First-principles data

Formula  Space group  Case  measured  Theory  Remark  Formation energy from the elements [eV per atom]
CsKAcBiTe4  P2/m  -  -  MACE-MPA-0 (machine-learned potential)  -  -1.06
InGa5BAs7  R3m  -  -  PET-OMAD-S (machine-learned potential)  -  -0.14
Ge2BiGaTe5  R3m  -  -  rVV10  -  -0.13
Hf3Cu4Si2  P-62m  -  -  PET-MAD-S 1.6 (machine-learned potential)  -  -0.52
NbV3O8  C2/m  -  -  GGA-PBEsol  doubtful  -2.36
Ti10Mn8FeRu  I4/mmm  -  -  r²SCAN  doubtful  -0.22
Mg2Cu3Ga  P6_3/mmc  -  -  GGA-PBEsol  -  -0.24
Hf5PtZn4  P4/mmm  -  -  SOGGA  doubtful: it includes the strain energy of another functional's geometry  -0.36
La3Ta2N6  I4/mmm  -  -  r²SCAN+SOC  doubtful: it includes the strain energy of another functional's geometry  -1.64
Ba5Mg4In4  C2/m  -  -  GGA-PBEsol  doubtful: it relaxed to a cell whose proportions differ from the given one's by over 8%  -0.31
Sc3CuCd3Si2  P-62m  -  -  SevenNet-l3i5 (machine-learned potential)  -  -0.45
ScNi2P2  I4/mmm  -  -  GGA-PBEsol  -  -1.05
AlAsO4  Cmmm  -  AlAsO4 (P3121): formation enthalpy -1431.1 kJ/mol, or -2.4721 eV/atom (298.15 K)  GGA-PBEsol  -  -2.05
Cu6BiSbTe8  Amm2  -  -  BLYP  doubtful: it includes the strain energy of another functional's geometry  0.07
CsKLiSb  P2_1/m  -  -  PET-MAD-S 1.6 (machine-learned potential)  -  -0.61
BaPdS2  Cmcm  -  -  MS2  doubtful: it includes the strain energy of another functional's geometry  -1.34
BaCaPtAl  R3m  -  -  GGA-PBEsol  -  -0.60
LaAuAl  Imm2  -  -  HSE06  doubtful: it includes the strain energy of another functional's geometry  -0.82
Sr2Sn2ZnCdSb4  Cm  -  -  HSE06  doubtful: it includes the strain energy of another functional's geometry  -0.46
CoCuInBi  Pmc2_1  -  -  GGA-PBEsol  -  0.18
Cs4Co2Se3SF2  Cm  -  -  r²SCAN  -  -1.34
Re2SeTe3  P-1  two-dimensional structure, 1-layer  -  r²SCAN+rVV10  doubtful: it includes the strain energy of another functional's geometry  -0.13
Rb2TeSeS4  P1  -  -  GGA-PBEsol  -  -0.53
Zn6S2Te3Se  P1  -  -  r²SCAN  -  -0.72